Relaxed structures from a DFT study of these cases:
- C on O's site with added H near the interface of amorphous SiO2 on amorphous InGaZnO4 (model 2)
- C on O's site near the interface of amorphous SiO2 on amorphous InGaZnO4 (model 2)

They can include metastable forms and reference structures, such as a clean host or a free molecule. Learned potentials proposed many of the starting structures, and made any amorphous part.

A periodic cell (CGa20HIn20O149Si35Zn20, charge +1), relaxed in r2SCAN:
246
Lattice="11 0 0 0 11 0 0 0 26.7144" pbc="T T T"
In 8.421 5.799 0.121
In 10.993 9.019 0.069
O 7.004 1.456 0.176
O 3.521 9.029 0.167
Zn 9.035 1.149 0.253
Zn 10.742 3.504 0.613
O 7.256 3.958 0.563
O 6.716 6.909 0.768
O 6.789 9.48 0.925
Zn 5.9 0.177 0.98
O 9.743 10.528 1.012
Ga 2.548 10.495 1.112
Zn 2.663 7.539 1.246
O 9.725 7.782 1.292
Zn 2.37 2.526 1.722
O 3.958 6.223 1.71
O 4.234 0.033 1.796
O 9.568 2.407 1.828
O 1.441 9.153 1.827
O 1.041 4.06 2.012
O 9.092 5.316 2.127
O 1.628 0.828 2.164
In 8.483 9.209 2.271
Zn 10.707 6.554 2.369
Zn 10.573 0.695 2.454
In 7.896 3.429 2.595
In 5.723 6.644 2.608
O 3.516 3.292 3.004
O 1.482 6.813 2.971
In 2.831 5.217 3.187
O 6.61 1.979 3.355
O 7.471 7.627 3.48
Ga 4.567 10.242 3.459
Ga 1.634 8.573 3.647
O 8.938 10.78 3.565
O 6.755 5.054 3.666
O 3.538 8.735 3.726
In 0.032 3.571 3.752
O 6.361 10.163 3.785
Ga 8.495 5.972 3.86
Zn 4.833 2.372 4.017
Zn 1.921 0.808 4.247
O 0.168 1.617 4.266
Ga 7.362 0.649 4.426
O 9.149 4.058 4.43
O 4.438 6.232 4.44
O 3.855 0.609 4.482
O 10.06 6.744 4.458
O 0.921 9.993 4.628
O 1.53 4.601 5.076
Zn 6.882 8.667 5.135
Zn 10.093 0.094 5.155
Ga 5.738 5.13 5.348
Ga 3.721 7.694 5.466
O 4.586 3.61 5.615
O 1.794 7.762 5.574
O 8.624 1.324 5.653
O 5.016 8.995 5.998
Ga 2.768 3.568 6.099
In 0.275 6.272 6.094
O 6.156 0.949 6.221
O 6.664 6.74 6.153
O 8.271 9.557 6.181
O 2.358 1.76 6.299
In 9.032 3.216 6.428
O 7.051 4.223 6.433
In 4.283 0.066 6.495
Ga 1.091 9.465 6.465
O 10.968 10.945 6.941
O 9.568 5.271 7.139
O 3.993 6.645 7.053
Zn 6.113 2.677 7.24
Zn 7.822 0.346 7.279
Ga 7.754 5.793 7.329
O 2.675 9.891 7.284
Ga 0.875 1.458 7.421
O 10.86 2.981 7.49
Zn 5.564 7.739 7.511
O 10.889 8.338 7.519
Ga 9.063 8.834 7.63
O 2.798 4.056 7.867
O 7.99 2.207 8.123
O 1.102 6.094 8.153
Ga 2.967 5.868 8.32
O 8.319 7.347 8.409
O 4.424 0.632 8.576
Zn 10.948 4.533 8.688
Zn 3.297 2.467 8.86
O 8.342 10.085 8.859
O 5.388 3.061 8.994
O 1.644 1.35 9.11
O 7.044 5.34 9.059
O 5.395 8.707 9.094
Ga 0.702 7.819 9.204
In 3.554 9.753 9.174
O 2.567 7.827 9.595
Ga 8.529 2.631 9.796
Ga 5.567 4.635 9.919
O 4.029 5.698 9.868
Ga 8.6 6.097 9.866
O 9.34 4.313 10.124
Zn 9.776 10.572 10.097
O 9.915 1.487 10.201
O 10.473 6.71 10.156
In 7.012 8.966 10.329
O 0.337 9.422 10.253
In 5.223 1.377 10.428
Ga 0.654 1.996 10.492
O 3.665 2.743 10.838
O 0.988 3.807 10.789
O 3.473 10.71 11.043
O 7.285 2.157 11.119
Ga 3.704 7.139 11.109
O 7.923 7.179 11.2
O 6.056 10.654 11.334
Ga 2.678 4.027 11.617
C 10.77 6.528 11.604
H 0.868 6.609 11.648
O 8.649 9.817 11.644
O 5.874 4.794 11.745
In 1.58 10.178 11.768
Zn 10.442 4.599 11.929
O 5.332 7.886 11.853
O 0.849 1.123 12.101
O 2.899 5.819 12.291
O 2.814 8.425 12.26
In 9.6 8.138 12.445
In 7.563 0.465 12.511
Zn 6.873 3.43 12.651
In 4.472 9.747 12.699
In 6.685 6.441 12.774
Zn 1.656 7.342 13.321
O 2.557 3.507 13.394
O 6.158 1.908 13.533
O 8.047 4.742 13.545
O 0.427 8.948 13.54
O 10.333 3.541 13.627
O 2.425 10.607 13.821
O 8.979 0.798 13.88
In 0.965 2.144 13.869
O 8.181 7.523 13.927
O 5.624 10.537 14.206
In 3.44 5.124 14.289
O 5.262 6.264 14.424
Si 9.137 4.126 14.606
Si 1.201 9.949 14.615
Si 5.592 1.051 14.798
O 0.147 0.121 15.024
O 2.139 6.628 15.108
Si 9.505 0.033 15.166
O 4.126 1.58 15.247
O 8.96 9.525 15.276
Si 8.173 8.135 15.431
O 8.324 3.045 15.484
O 1.62 2.546 15.715
O 9.806 5.117 15.727
Si 5.312 7.25 15.747
O 4.055 8.267 15.685
O 6.609 8.172 15.849
O 1.561 9.091 15.93
O 6.569 1.21 16.092
Si 3.135 2.459 16.156
O 3.855 4.031 16.177
Si 2.554 7.846 16.156
O 9.144 0.776 16.541
Si 7.971 1.882 16.548
O 8.903 7.325 16.6
O 5.116 6.226 16.982
Si 9.385 5.875 17.116
Si 4.643 4.762 17.468
O 3.129 1.976 17.677
O 2.574 7.486 17.704
O 5.9 3.888 17.894
O 8.197 5.098 17.887
O 7.978 2.455 18.05
O 10.556 6.135 18.195
O 0.731 0.781 18.424
Si 7.388 3.865 18.55
O 3.621 4.859 18.683
Si 1.996 1.774 18.809
O 1.375 3.188 19.282
Si 2.569 7.912 19.276
O 9.866 9.764 19.276
O 2.989 9.449 19.51
Si 10.844 0.048 19.588
Si 10.841 6.534 19.756
O 1.106 7.531 19.814
O 2.89 1.083 19.97
O 3.625 7.034 20.102
O 7.383 3.916 20.154
Si 3.782 5.439 20.202
O 9.909 1.13 20.372
O 9.661 7.413 20.451
O 0.116 5.14 20.55
Si 9.275 8.982 20.623
Si 2.554 10.619 20.561
Si 1.242 3.975 20.694
O 0.957 10.52 20.655
O 5.248 5.22 20.759
O 7.683 9.046 20.977
O 2.644 4.707 21.069
Si 6.494 4.45 21.408
Si 9.379 0.582 21.816
O 0.969 2.838 21.806
O 7.757 0.534 21.907
O 9.812 9.97 21.851
O 3.187 10.525 22.013
Si 7.224 10.008 22.236
O 5.888 3.225 22.265
O 7.322 5.481 22.298
O 5.633 9.869 22.328
O 10.024 1.5 22.972
Si 4.402 10.613 23.052
Si 0.448 2.246 23.209
O 4.904 1.094 23.439
O 9.61 4.984 23.425
O 8.813 7.406 23.39
Si 5.329 2.628 23.642
Si 8.256 5.884 23.554
O 7.829 9.732 23.724
O 1.379 1.203 24.048
O 3.97 3.364 24.201
O 0.461 3.468 24.251
O 0.939 5.995 24.294
Si 8.864 8.673 24.399
O 3.881 9.905 24.397
Si 10.772 4.887 24.517
O 6.482 2.839 24.775
O 3.213 7.337 24.821
O 10.303 9.182 24.851
O 7.562 5.645 24.964
Si 2.053 6.362 25.409
Si 3.997 8.646 25.39
O 5.579 8.311 25.47
Si 1.215 1.252 25.675
Si 3.475 3.517 25.731
O 8.158 8.196 25.812
O 2.753 4.947 25.933
O 10.237 4.906 26.07
O 10.798 1.818 26.224
O 2.397 2.346 26.267
O 1.537 10.79 26.278
Si 6.386 2.918 26.395
O 1.298 7.135 26.613
Si 6.734 8.25 26.565
O 4.774 3.177 26.689

A periodic cell (CGa20HIn20O149Si35Zn20, charge +1), relaxed in r2SCAN:
246
Lattice="11 0 0 0 11 0 0 0 26.7144" pbc="T T T"
In 8.421 5.787 0.084
In 0.02 9.027 0.064
Zn 9.044 1.155 0.237
O 7.012 1.45 0.174
O 3.551 9.055 0.151
O 7.263 3.954 0.539
Zn 10.753 3.51 0.605
O 6.721 6.905 0.736
O 6.829 9.482 0.906
Zn 5.918 0.164 0.979
O 9.766 10.54 0.994
Ga 2.567 10.517 1.103
Zn 2.699 7.569 1.245
O 9.756 7.801 1.291
Zn 2.372 2.543 1.732
O 3.984 6.237 1.7
O 4.25 0.049 1.792
O 9.574 2.412 1.801
O 1.461 9.174 1.812
O 1.045 4.08 2.009
O 9.098 5.329 2.094
O 1.641 0.841 2.16
Zn 10.736 6.546 2.335
In 8.517 9.22 2.26
Zn 10.588 0.717 2.439
In 7.919 3.445 2.577
In 5.752 6.657 2.59
O 3.508 3.304 3.03
O 1.505 6.831 2.951
In 2.851 5.241 3.176
O 6.625 2.006 3.342
O 7.493 7.643 3.463
Ga 4.58 10.254 3.456
O 8.954 10.805 3.542
Ga 1.634 8.591 3.629
O 6.78 5.076 3.657
O 3.543 8.746 3.692
In 0.065 3.595 3.768
Ga 8.525 5.989 3.834
O 6.381 10.184 3.759
Zn 4.851 2.387 4.01
Zn 1.933 0.823 4.245
O 0.176 1.633 4.255
Ga 7.383 0.669 4.397
O 9.167 4.074 4.404
O 4.47 6.251 4.426
O 10.09 6.753 4.43
O 3.872 0.624 4.473
O 0.933 10.01 4.618
Zn 10.098 0.1 5.141
O 1.556 4.634 5.071
Zn 6.91 8.687 5.118
Ga 5.775 5.169 5.344
Ga 3.727 7.714 5.425
O 8.634 1.351 5.633
O 4.624 3.632 5.62
O 1.805 7.78 5.552
O 5.024 9.019 5.939
Ga 2.791 3.583 6.071
In 0.282 6.31 6.098
O 8.314 9.573 6.145
O 6.166 0.976 6.2
O 6.689 6.793 6.178
O 2.354 1.784 6.267
In 9.036 3.249 6.408
O 7.085 4.286 6.428
In 4.311 0.07 6.481
Ga 1.109 9.476 6.458
O 10.967 10.948 6.925
O 3.977 6.674 7.019
O 9.603 5.298 7.106
Zn 7.828 0.387 7.25
Zn 6.11 2.731 7.174
Ga 7.812 5.86 7.341
O 2.694 9.923 7.264
Ga 0.865 1.475 7.383
O 10.862 3.003 7.465
Zn 5.533 7.776 7.48
O 10.922 8.334 7.499
Ga 9.11 8.88 7.609
O 2.807 4.064 7.845
O 7.971 2.246 8.104
O 1.107 6.104 8.195
Ga 2.976 5.866 8.285
O 8.451 7.38 8.437
O 4.417 0.713 8.558
Zn 10.951 4.533 8.701
Zn 3.278 2.462 8.819
O 8.316 10.136 8.803
O 5.43 3.167 8.94
O 5.371 8.851 8.982
O 1.636 1.349 9.066
O 7.115 5.418 9.056
Ga 0.655 7.788 9.248
In 3.507 9.849 9.179
O 2.517 7.924 9.631
Ga 8.552 2.692 9.762
Ga 5.607 4.744 9.848
O 4.095 5.822 9.794
Ga 8.673 6.152 9.932
O 9.909 1.512 10.112
O 9.377 4.347 10.097
Zn 9.709 10.616 10.09
In 6.966 9.076 10.228
O 0.201 9.401 10.195
In 5.342 1.515 10.319
O 10.559 6.674 10.348
Ga 0.648 1.979 10.456
O 3.7 2.736 10.773
O 0.998 3.787 10.783
O 7.339 2.213 11.133
Ga 3.557 7.215 11.081
O 7.797 7.271 11.147
O 3.28 10.692 11.057
O 5.949 10.749 11.253
Ga 2.707 3.995 11.564
O 8.536 9.85 11.618
O 6.005 4.84 11.691
O 5.171 8.069 11.716
In 1.407 10.08 11.752
C 10.69 6.52 11.874
O 0.761 1.069 12.03
Zn 10.579 4.574 12.05
O 3.008 5.754 12.188
O 2.687 8.398 12.405
In 7.441 0.465 12.512
In 9.457 8.168 12.474
Zn 6.92 3.493 12.645
In 6.372 6.652 12.592
In 4.304 9.845 12.676
Zn 1.317 7.075 12.883
O 2.612 3.454 13.329
O 0.243 9.183 13.39
O 6.15 2.016 13.532
O 10.482 3.332 13.682
In 1.207 1.928 13.831
O 8.185 4.482 13.949
H 8.24 5.477 13.946
O 8.036 7.106 13.926
O 2.204 10.824 13.921
O 8.704 0.535 14.036
O 5.549 10.632 14.108
In 3.316 5.136 14.252
O 5.178 6.263 14.347
Si 1.005 9.979 14.599
Si 5.536 1.133 14.752
Si 9.452 3.795 14.844
O 2.009 6.582 14.974
O 9.003 9.134 15.144
O 10.934 0.041 15.213
O 4.058 1.619 15.182
Si 9.326 10.736 15.248
Si 8.064 7.849 15.396
O 3.94 8.249 15.581
O 1.614 2.614 15.687
O 8.735 2.68 15.732
Si 5.21 7.262 15.665
O 6.519 8.188 15.725
O 1.411 9.004 15.804
O 10.04 4.922 15.861
Si 2.425 7.784 16.007
O 6.46 1.303 16.07
Si 3.122 2.506 16.146
O 3.875 4.049 16.149
O 8.626 6.941 16.578
O 8.776 0.239 16.68
Si 7.93 1.612 16.659
O 5.085 6.259 16.922
Si 9.466 5.695 17.186
Si 4.727 4.76 17.403
O 2.479 7.463 17.58
O 3.141 1.984 17.652
O 6.065 3.953 17.707
O 8.503 4.752 18.05
O 7.856 2.186 18.157
O 10.583 6.272 18.185
O 0.735 0.819 18.412
Si 7.421 3.682 18.57
O 3.788 4.759 18.686
Si 2.017 1.791 18.796
Si 2.586 7.916 19.14
O 1.42 3.213 19.273
O 9.881 9.788 19.28
O 2.995 9.46 19.377
Si 10.868 0.066 19.579
Si 10.886 6.583 19.763
O 1.178 7.539 19.818
O 2.914 1.079 19.941
O 3.705 7.051 19.895
O 7.249 3.784 20.153
Si 3.848 5.474 20.151
O 9.954 1.155 20.377
O 0.13 5.159 20.512
O 9.724 7.454 20.488
Si 2.59 10.591 20.484
Si 9.318 9.017 20.642
O 0.994 10.506 20.612
Si 1.282 4.021 20.673
O 5.271 5.32 20.83
O 2.666 4.801 21.01
O 7.729 9.078 20.997
Si 6.469 4.435 21.418
Si 9.425 0.617 21.826
O 1.036 2.897 21.808
O 7.804 0.564 21.935
O 9.863 10.008 21.862
O 3.243 10.447 21.923
O 5.816 3.248 22.283
O 7.412 5.411 22.251
Si 7.273 10.036 22.258
O 5.686 9.888 22.352
O 10.079 1.553 22.962
Si 4.404 10.596 23.017
Si 0.508 2.287 23.203
O 4.841 1.097 23.407
O 9.676 4.995 23.412
O 8.816 7.398 23.363
Si 8.299 5.86 23.522
Si 5.282 2.62 23.649
O 7.884 9.743 23.739
O 1.422 1.224 24.041
O 3.939 3.364 24.224
O 0.528 3.493 24.263
O 0.982 6.018 24.3
Si 8.898 8.651 24.39
O 3.863 9.887 24.352
Si 10.822 4.906 24.519
O 6.45 2.805 24.77
O 3.265 7.322 24.84
O 10.343 9.139 24.839
O 7.586 5.608 24.92
Si 2.087 6.373 25.426
O 5.614 8.359 25.446
Si 4.023 8.658 25.376
Si 1.227 1.262 25.666
Si 3.472 3.523 25.759
O 8.188 8.161 25.797
O 2.76 4.955 25.97
O 10.265 4.922 26.064
O 10.804 1.827 26.198
O 2.396 2.353 26.29
O 1.551 10.801 26.268
Si 6.384 2.906 26.391
Si 6.762 8.255 26.546
O 1.329 7.155 26.62
O 4.777 3.176 26.706

A periodic cell (CGa20HIn20O149Si35Zn20, charge +2, net moment 1 μB), relaxed in r2SCAN:
246
Lattice="11 0 0 0 11 0 0 0 26.7144" pbc="T T T"
In 0.009 8.996 0.041
In 8.432 5.8 0.101
O 3.524 9.019 0.145
Zn 9.06 1.123 0.222
O 7.026 1.446 0.161
O 7.272 3.947 0.543
Zn 10.76 3.492 0.573
O 6.719 6.901 0.757
O 6.783 9.466 0.922
Zn 5.909 0.174 0.96
O 9.757 10.5 0.993
Ga 2.56 10.479 1.088
Zn 2.677 7.527 1.224
O 9.738 7.745 1.258
Zn 2.395 2.504 1.688
O 3.953 6.209 1.723
O 9.605 2.392 1.832
O 1.458 9.133 1.817
O 4.25 10.996 1.792
O 1.06 4.041 1.988
O 9.095 5.291 2.109
O 1.644 0.808 2.153
In 8.488 9.158 2.233
Zn 10.713 6.519 2.345
Zn 10.587 0.645 2.427
In 7.894 3.395 2.555
In 5.728 6.617 2.598
O 3.506 3.257 3.02
O 1.47 6.788 2.994
In 2.817 5.185 3.174
O 6.614 1.937 3.328
Ga 4.564 10.195 3.45
O 7.468 7.59 3.473
O 8.938 10.718 3.536
Ga 1.627 8.549 3.632
In 0.009 3.48 3.678
O 6.748 5.019 3.654
Ga 8.494 5.935 3.831
O 3.523 8.698 3.765
O 6.35 10.108 3.814
Zn 4.837 2.324 4.003
Zn 1.921 0.747 4.232
O 0.164 1.545 4.266
Ga 7.374 0.594 4.374
O 9.145 4.003 4.387
O 10.04 6.722 4.448
O 3.855 0.567 4.471
O 4.423 6.186 4.468
O 0.926 9.924 4.663
O 1.508 4.54 5.064
Zn 6.895 8.616 5.148
Zn 10.093 10.992 5.134
Ga 5.742 5.085 5.334
Ga 3.706 7.642 5.49
O 8.618 1.237 5.624
O 4.593 3.558 5.63
O 1.768 7.691 5.64
In 0.276 6.189 6.037
O 5.012 8.935 6.024
Ga 2.759 3.503 6.059
O 6.147 0.919 6.22
O 6.65 6.705 6.177
O 8.308 9.485 6.194
O 2.366 1.696 6.303
In 9.012 3.133 6.356
O 7.071 4.19 6.415
In 4.293 0.015 6.479
Ga 1.095 9.374 6.522
O 10.941 10.852 6.941
O 9.606 5.18 7.052
O 3.934 6.613 7.119
Zn 7.798 0.283 7.245
Zn 6.097 2.653 7.212
Ga 7.8 5.759 7.287
O 2.681 9.882 7.29
Ga 0.868 1.358 7.392
O 10.825 2.856 7.435
Zn 5.538 7.682 7.529
O 10.946 8.336 7.723
Ga 9.126 8.825 7.661
O 2.715 3.984 7.839
O 7.975 2.154 8.098
Ga 2.907 5.766 8.333
O 1.038 6.03 8.321
O 8.496 7.248 8.362
Zn 10.94 4.416 8.534
O 4.45 0.629 8.582
Zn 3.29 2.38 8.787
O 8.303 10.047 8.861
O 5.383 3.117 8.961
O 7.032 5.388 9.027
O 1.632 1.251 9.091
O 5.324 8.66 9.107
In 3.519 9.775 9.18
Ga 0.601 7.637 9.419
O 2.465 7.904 9.735
Ga 8.553 2.583 9.751
Ga 8.616 6.087 9.841
Ga 5.559 4.697 9.875
O 3.91 5.634 9.933
O 9.358 4.295 10.02
Zn 9.674 10.61 10.146
O 9.971 1.492 10.173
In 6.886 9.065 10.349
In 5.293 1.462 10.388
Ga 0.724 1.987 10.48
O 0.049 9.219 10.581
O 10.433 6.581 10.65
O 3.611 2.648 10.766
O 1.07 3.817 10.763
O 7.327 2.171 11.102
Ga 3.617 7.231 11.139
O 7.846 7.206 11.113
O 3.382 10.641 11.063
O 5.964 10.741 11.369
Ga 2.82 4.088 11.496
Zn 10.537 4.694 11.609
O 8.501 9.849 11.623
O 5.843 4.839 11.713
In 1.525 10.158 11.794
O 5.251 7.96 11.863
O 0.874 1.149 12.111
In 9.557 8.08 12.056
O 2.842 5.856 12.271
O 2.713 8.437 12.438
In 7.499 0.476 12.608
Zn 6.955 3.51 12.57
In 6.644 6.513 12.743
In 4.4 9.821 12.781
Zn 1.635 7.041 13.237
O 2.76 3.523 13.28
O 8.129 4.87 13.394
O 6.165 2.057 13.504
O 10.491 3.872 13.451
O 0.371 9.345 13.627
C 10.99 8.024 13.718
O 9.122 0.866 13.762
In 1.048 2.344 13.756
O 8.146 7.634 13.795
O 2.515 10.736 13.884
O 5.705 10.688 14.174
In 3.528 5.114 14.295
O 5.303 6.292 14.415
Si 9.234 4.295 14.468
H 10.708 7.75 14.735
Si 5.613 1.21 14.78
Si 1.328 10.183 14.771
Si 9.569 0.145 15.114
O 2.246 6.594 15.149
O 0.229 0.299 15.164
O 4.125 1.653 15.228
O 8.967 9.652 15.177
O 8.481 3.122 15.285
Si 8.197 8.246 15.303
O 1.661 2.765 15.61
O 4.101 8.333 15.634
O 9.834 5.247 15.652
Si 5.356 7.31 15.724
O 6.648 8.238 15.785
O 1.603 9.102 15.911
O 6.595 1.459 16.049
Si 3.142 2.55 16.135
Si 2.622 7.859 16.136
O 3.918 4.08 16.187
Si 8.048 2.064 16.442
O 9.124 0.874 16.469
O 8.985 7.463 16.463
Si 9.402 6.016 17.041
O 5.145 6.302 16.967
Si 4.678 4.841 17.475
O 3.063 1.985 17.616
O 2.65 7.549 17.694
O 8.167 5.303 17.805
O 8.121 2.687 17.918
O 5.938 3.975 17.898
O 10.566 6.228 18.135
O 0.708 0.808 18.406
Si 7.445 4.025 18.501
O 3.633 4.916 18.668
Si 1.97 1.801 18.789
O 1.369 3.221 19.255
Si 2.603 7.953 19.272
O 9.863 9.789 19.26
O 3.015 9.489 19.513
Si 10.835 0.073 19.581
Si 10.856 6.584 19.711
O 1.126 7.573 19.77
O 2.886 1.121 19.936
O 7.446 4.025 20.106
O 3.638 7.066 20.116
Si 3.787 5.47 20.202
O 9.897 1.152 20.363
O 9.675 7.441 20.425
O 0.12 5.18 20.489
Si 2.56 10.662 20.55
Si 9.277 9.004 20.606
O 0.962 10.556 20.637
Si 1.235 4.009 20.667
O 5.251 5.219 20.747
O 2.639 4.731 21.05
O 7.686 9.056 20.963
Si 6.526 4.481 21.378
Si 9.372 0.598 21.807
O 0.949 2.877 21.784
O 9.815 9.989 21.836
O 7.751 0.542 21.9
O 3.19 10.587 22.004
O 5.954 3.23 22.229
Si 7.221 10.014 22.221
O 7.326 5.518 22.286
O 5.63 9.867 22.307
O 10.023 1.515 22.961
Si 4.413 10.631 23.035
Si 0.449 2.261 23.186
O 4.945 1.103 23.42
O 9.613 4.986 23.411
O 8.835 7.415 23.385
Si 8.266 5.897 23.542
Si 5.376 2.638 23.604
O 7.825 9.734 23.71
O 1.386 1.21 24.017
O 4.013 3.373 24.166
O 0.468 3.469 24.245
O 0.945 5.996 24.277
Si 8.865 8.685 24.388
O 3.891 9.92 24.381
Si 10.778 4.89 24.499
O 6.521 2.841 24.75
O 3.215 7.344 24.792
O 10.302 9.203 24.84
O 7.569 5.657 24.951
Si 2.069 6.356 25.382
Si 4.001 8.65 25.361
O 5.581 8.307 25.452
Si 1.232 1.246 25.643
Si 3.501 3.512 25.693
O 8.161 8.207 25.804
O 2.779 4.944 25.901
O 10.247 4.906 26.057
O 10.815 1.804 26.209
O 2.417 2.342 26.236
O 1.552 10.786 26.256
Si 6.407 2.908 26.366
Si 6.732 8.242 26.549
O 1.315 7.118 26.6
O 4.794 3.162 26.661

A periodic cell (CGa20HIn20O149Si35Zn20, charge +2, net moment 1 μB), relaxed in r2SCAN:
246
Lattice="11 0 0 0 11 0 0 0 26.7144" pbc="T T T"
O 4.739 3.206 0.003
In 10.968 9.04 0.02
In 8.42 5.827 0.088
Zn 9.012 1.183 0.217
O 6.988 1.497 0.19
O 3.52 9.028 0.167
Zn 10.749 3.529 0.572
O 7.233 3.996 0.567
O 6.714 6.923 0.752
Zn 5.864 0.176 0.887
O 6.76 9.492 0.889
O 9.712 10.554 0.96
Ga 2.53 10.501 1.069
Zn 2.642 7.55 1.223
O 9.712 7.816 1.261
O 4.208 0.078 1.745
Zn 2.368 2.542 1.687
O 3.947 6.233 1.691
O 9.597 2.441 1.838
O 1.419 9.18 1.807
O 1.052 4.092 1.97
O 1.593 0.845 2.122
O 9.1 5.349 2.093
In 8.469 9.243 2.223
Zn 10.713 6.59 2.313
Zn 10.561 0.703 2.402
In 7.903 3.468 2.564
In 5.712 6.67 2.575
O 1.477 6.842 2.951
O 3.443 3.28 3.057
In 2.812 5.235 3.148
O 6.622 2.039 3.363
O 7.456 7.664 3.439
Ga 4.568 10.272 3.392
O 8.96 10.819 3.518
O 6.763 5.098 3.638
Ga 1.631 8.602 3.614
In 0.027 3.571 3.686
O 3.538 8.772 3.703
O 6.361 10.209 3.736
Ga 8.501 6.024 3.808
Zn 4.84 2.406 3.994
Zn 1.937 0.802 4.137
O 0.233 1.658 4.319
O 3.846 0.63 4.438
Ga 7.387 0.677 4.373
O 9.162 4.098 4.381
O 4.433 6.257 4.432
O 10.047 6.817 4.413
O 0.92 10.014 4.615
O 1.508 4.658 5.036
Zn 10.129 0.115 5.118
Zn 6.891 8.695 5.075
Ga 5.762 5.169 5.309
Ga 3.725 7.716 5.446
O 8.651 1.336 5.616
O 4.611 3.659 5.597
O 1.802 7.788 5.55
O 5.047 9.005 5.949
Ga 2.78 3.674 6.027
In 0.268 6.345 6.032
O 8.301 9.565 6.092
O 6.183 0.977 6.181
O 6.678 6.758 6.153
In 9.03 3.246 6.342
In 4.33 0.042 6.41
O 2.509 1.849 6.415
O 7.071 4.254 6.394
Ga 1.109 9.483 6.452
O 0.012 10.979 6.941
O 9.577 5.327 7.061
O 3.973 6.732 7.086
Zn 7.854 0.405 7.223
Zn 6.123 2.716 7.168
O 2.709 9.904 7.235
Ga 7.758 5.799 7.326
Ga 0.92 1.499 7.365
O 10.862 2.987 7.373
Zn 5.592 7.767 7.475
O 10.905 8.35 7.492
Ga 9.1 8.854 7.531
O 2.749 4.165 7.804
O 8.003 2.302 8.088
O 1.065 6.164 8.223
Ga 2.958 5.933 8.355
O 8.333 7.405 8.407
O 4.447 0.607 8.484
Zn 3.368 2.422 8.462
Zn 10.975 4.56 8.453
O 8.448 10.18 8.726
O 5.27 3.085 8.886
O 5.485 8.781 9.033
O 1.701 1.54 9.078
O 7.095 5.311 9.073
In 3.591 9.713 9.103
Ga 0.678 7.827 9.265
O 2.611 7.81 9.585
Ga 8.553 2.782 9.747
Ga 5.575 4.608 9.931
O 4.014 5.649 9.931
Ga 8.646 6.192 9.851
Zn 9.944 10.688 9.9
O 9.504 4.463 9.98
O 0.54 9.592 10.058
O 9.932 1.626 10.197
In 7.171 9.082 10.168
In 5.234 1.324 10.293
Ga 0.669 2.187 10.433
O 10.49 6.978 10.49
O 1.194 3.973 10.724
O 7.263 2.226 11.005
O 3.604 10.785 10.955
Ga 3.651 7.158 11.105
O 7.912 7.264 11.174
O 4.312 3.033 11.258
O 6.214 10.674 11.271
O 8.873 9.876 11.43
Zn 10.768 5.105 11.485
Ga 2.827 4.062 11.646
O 6.192 4.902 11.726
In 1.672 10.303 11.657
O 5.281 7.888 11.758
O 1.027 1.257 11.94
O 2.818 8.543 12.243
In 7.811 0.607 12.298
O 2.861 5.888 12.337
In 9.607 8.072 12.28
Zn 5.991 3.22 12.467
In 4.623 9.756 12.548
In 6.611 6.621 12.755
C 10.122 5.612 13.293
Zn 1.798 7.322 13.332
O 2.57 3.516 13.394
O 0.343 8.694 13.428
O 6.207 1.725 13.503
O 9.037 4.929 13.793
O 8.119 7.682 13.837
O 2.075 10.715 13.761
In 1.186 1.884 13.908
O 10.312 2.714 14.036
H 10.804 5.896 14.112
O 8.368 10.946 14.066
O 5.352 10.403 14.291
In 3.403 5.068 14.411
O 5.26 6.239 14.421
Si 0.971 9.812 14.513
Si 5.547 0.919 14.776
Si 9.484 3.722 14.928
O 10.862 10.893 14.928
O 4.113 1.589 15.169
O 2.167 6.596 15.153
Si 9.288 10.703 15.319
O 8.114 3.061 15.511
Si 8.216 7.891 15.466
O 4.076 8.243 15.715
O 1.687 2.498 15.752
Si 5.314 7.207 15.777
O 1.536 9.031 15.793
O 9.109 9.172 15.82
O 6.67 8.023 15.928
O 6.457 1.114 16.106
Si 3.19 2.403 16.203
O 3.909 3.971 16.224
O 10.203 4.483 16.186
O 8.868 6.648 16.217
Si 2.564 7.853 16.166
O 9.036 0.734 16.514
Si 7.842 1.814 16.551
O 5.069 6.188 16.993
Si 9.527 5.562 17.214
Si 4.663 4.726 17.52
O 3.197 1.913 17.72
O 2.529 7.572 17.726
O 5.946 3.91 17.953
O 7.875 2.308 18.081
O 8.366 4.908 18.115
O 10.569 6.268 18.216
O 0.748 0.791 18.439
Si 7.405 3.734 18.649
O 3.61 4.829 18.702
Si 2.018 1.776 18.83
O 1.403 3.205 19.27
Si 2.578 7.945 19.312
O 9.863 9.784 19.286
Si 10.841 0.068 19.598
O 3.003 9.475 19.567
Si 10.852 6.582 19.796
O 1.135 7.552 19.89
O 2.879 1.109 20.027
O 3.66 7.04 20.072
O 7.351 3.752 20.247
Si 3.786 5.445 20.206
O 9.9 1.156 20.368
O 0.108 5.152 20.532
O 9.672 7.449 20.5
Si 9.265 9.014 20.636
Si 2.538 10.642 20.605
Si 1.245 3.996 20.68
O 5.259 5.204 20.735
O 0.94 10.537 20.675
O 7.668 9.081 20.971
O 2.634 4.743 21.08
Si 6.461 4.408 21.432
Si 9.357 0.62 21.811
O 0.961 2.86 21.792
O 7.735 0.571 21.906
O 9.787 10.009 21.865
O 3.145 10.552 22.067
Si 7.199 10.044 22.223
O 5.802 3.223 22.296
O 7.298 5.454 22.296
O 5.606 9.912 22.317
O 10.004 1.54 22.967
Si 4.38 10.627 23.076
Si 0.435 2.272 23.191
O 9.597 5.002 23.404
O 8.771 7.418 23.362
O 4.876 1.095 23.518
Si 8.234 5.889 23.534
Si 5.279 2.636 23.678
O 7.793 9.751 23.716
O 1.363 1.224 24.033
O 3.921 3.38 24.224
O 0.457 3.489 24.242
O 0.922 6.018 24.277
Si 8.838 8.688 24.364
O 3.869 9.903 24.415
Si 10.759 4.906 24.491
O 6.441 2.877 24.795
O 3.197 7.33 24.826
O 10.282 9.193 24.808
O 7.548 5.653 24.95
Si 2.023 6.373 25.403
O 5.565 8.29 25.448
Si 3.987 8.635 25.385
Si 1.191 1.263 25.653
Si 3.438 3.537 25.75
O 8.151 8.207 25.791
O 10.228 4.928 26.049
O 2.702 4.958 25.959
O 10.777 1.834 26.209
O 1.51 10.795 26.249
O 2.371 2.349 26.277
Si 6.353 2.956 26.41
Si 6.724 8.253 26.535
O 1.267 7.157 26.604
